formula; symmetry; system; theory; remark; result
Ir(111) (clean surface); -; "surface Ir atom (bonded to 9 Ir, and to Cl of the adsorbate; level with the adsorbate-free surface's top heavy atom; one of 6 alike) beside reacted PCl3 (split into ClP (on Ir) and 2 × Cl (on Ir)), surface coverage 0.98 nm⁻²"; r²SCAN on r²SCAN+rVV10 geometries; other products may be lower; "Bader charge of Ir (ground state) 0.06 e; Bader charge of Ir (with the core hole, counting its charge) -0.10 e; range of the initial-state Ir 4f7/2 shifts over the like atoms (highest less lowest) 0.09 eV"
reaction Ru(EtCp)* → Ru* + (EtCp)* on Ru(10-11); -; -; harmonic transition-state theory on optB88-vdW//rev-vdW-DF2; "the same calculation in rev-vdW-DF2 missed its lab check on barriers; an earlier saddle may be higher; only an estimate, as no saddle converged"; "log10 of the forward rate constant in s⁻¹ (200 °C) 1.1; log10 of the forward rate constant in s⁻¹ (300 °C) 3.2; log10 of the forward rate constant in s⁻¹ (400 °C) 4.6; log10 of the backward rate constant in s⁻¹ (300 °C, per site at unit coverages) 3.8"
α-cristobalite SiO₂(101) with 4.9 single Si-OH groups per nm²; -; reaction O-H* + B2H6 → O-B2H5* + H2 (first ligand exchange), slab model with a 1.63 nm² lateral cell; ωB97M-V//r²SCAN+rVV10 with a CCSD(T) cluster correction; "not checked against measurements; other bonds change too"; "reaction energy (from the separated reactants to the separated products) -0.09 eV; reaction energy (from the separated reactants to the adsorbed products, before desorption) 0.02 eV; desorption energy of the gaseous product -0.11 eV"
2H-MoSe2 (P63/mmc) with Re on 2% of the Mo sites (3.2×10²⁰ cm⁻³); -; bulk layered crystal, periodic array of neutral dopants, at the undoped r2SCAN+rVV10 lattice, no spin-orbit coupling; r²SCAN on r²SCAN+rVV10 geometries; not checked against measurements; dopant scattering potential for electrons (rms matrix element times cell volume, between states 0.76 Å⁻¹ apart and 0.00 eV from the band edge) 28 eV Å³
low-density non-crystalline InGaZnO₄ (mass density 4.75 g/cm³); -; "Zn atom (bonded to 3 O; 3.60 Å from the defect) at an O vacancy (charge 0; the missing O was bonded to 3 In; nearest metals In at 1.8 Å, In at 1.9 Å, In at 2.3 Å, Ga at 3.2 Å and Zn at 3.6 Å)"; DFT-r2SCAN; "not checked against measurements; a learned potential made the glass; with the core hole its sign may differ"; "initial-state Zn 1s binding-energy shift (relative to its element's mean in the defect-free film) 0.61 eV; initial-state Zn 1s binding-energy shift (relative to the same atom without the defect) 0.02 eV"
gas-phase dissociative electron attachment e⁻ + PHMe → PMe + H⁻; -; -; r²SCAN-D4//ωB97X-D3(BJ); not checked against measurements; thermochemical threshold energy at 0 K 2.47 eV
zircon (ZrSiO₄); -; Br_O center, atoms exchanged with reservoirs of the pure elements; rev-vdW-DF2 with HSE06 band edges; "not converged with the cell's size; not checked against measurements"; "formation energy with Fermi level in mid gap 6.52 eV; most stable charge with Fermi level in mid gap 1 e"
freestanding (101)-oriented tetragonal HfO₂ (P42/nmc) thin film with a thickness of 3 cation layers; -; hkl in the 3.6 × 3.6 × 5.2 Å cell setting, O → 2 F substitution at a coverage of 4 per 45 Å² on each surface; r²SCAN+rVV10; "not checked against measurements; it may have no barrier to the lower form; only metastable; the k-mesh can miss a band edge"; "ionisation energy (mean of both faces) 10.54 eV; electron affinity (mean of both faces) 5.08 eV; computed band gap (counting any surface states) 5.47 eV"
gaseous IrS; -; name: iridium monosulfide; ωB97M-V//ωB97X-D3(BJ); -; "change in the cation's energy on relaxing from the neutral's geometry -0.01 eV; change in the anion's energy on relaxing from the neutral's geometry 0.00 eV"
reaction of adsorbed MoO₂F₂ with adsorbed H to give adsorbed MoO₂F and adsorbed HF on Mo(110) pre-covered with 10.7 H atoms per nm²; -; slab area 1.12 × 10⁻¹⁴ cm² per cell; rev-vdW-DF2; "this method missed its lab check on clean surfaces' barriers; the barrier may be too high, as the path starts above the reactants' lowest state; only an estimate, as no saddle converged"; activation barrier from the separately adsorbed reactants 1.93 eV
single Nb atom on freestanding 1H-phase MoSe₂ monolayer with both Se atoms removed from each of two neighbouring columns; -; adsorption geometry, 77-atom sheet under periodic boundary conditions; r²SCAN+rVV10; -; "highest filled level relative to the vacuum (on the atom's side) -5.10 eV; lowest empty level relative to the vacuum (on the atom's side) -4.76 eV"
B4 zinc monoxide; -; V_Zn-Hᵢ, charge 0, spin 1/2, about C1 symmetry, nucleus: O with 3 Zn at 2.00 to 2.01 Å, with the most spin; r²SCAN on HSE06 geometries; -; "quadrupole coupling eQVzz/h of ¹⁷O -5.43 MHz; net spin on the atom (in its Voronoi cell) 0.488 electrons"
monoclinic ZrO2; P21/c; N on O's site next to Si on Zr's site, charge +3, at a 3-fold site of O, C1 symmetry, local vibrational mode: the only one; DFT-r2SCAN; its lab check passed, but had no case like this; "isotope shift of the harmonic wavenumber (¹⁵N in place of ¹⁴N at the defect's N) -19.6 cm-1; isotope shift of the harmonic wavenumber (³⁰Si in place of ²⁸Si at the defect's Si) -1.1 cm-1; isotope shift of the harmonic wavenumber (¹⁸O in place of ¹⁶O at an O 1.41 Å from the defect's N) -14.1 cm-1"
otherwise H-covered Si(110); -; reaction AsH2C(CH3)3(g) → AsHC(CH3)3* + H* (dissociative adsorption) at two top atoms that surface each other across a trough (bare Si and bare Si), 1.25 nm² cell; RPBE//r²SCAN+rVV10; "not checked against measurements; that state lies past the path's highest saddle"; adsorption energy before reaction (negative if bound) -0.31 eV
a-InGaZnO (In:Ga:Zn = 5:1:6); -; "Zn atom (bonded to 4 O and 1 H; to 4 O without the defect; 1.91 Å from the defect) at interstitial H (charge -1; as H on metal; nearest metals In at 1.9 Å, Zn at 1.9 Å, Zn at 3.0 Å, In at 3.1 Å and In at 3.3 Å)"; DFT-r2SCAN; "such values missed their lab check; a learned potential made the glass; usually not the lowest form at this charge"; "quadrupole coupling C_Q of ⁶⁷Zn -17.2 MHz; field-gradient asymmetry η 0.60"
bixbyite In2O3; Ia-3; Y on In's site next to a vacancy of In, in the lowest form on its migration path; DFT-r2SCAN; "a rival form or path lies close; not checked against measurements"; "lowest principal value of the elastic dipole (positive if it expands the crystal) (charge -3, Fermi level at the valence band top) 10.2 eV; middle principal value of the elastic dipole (positive if it expands the crystal) (charge -3, Fermi level at the valence band top) 13.1 eV; highest principal value of the elastic dipole (positive if it expands the crystal) (charge -3, Fermi level at the valence band top) 18.0 eV"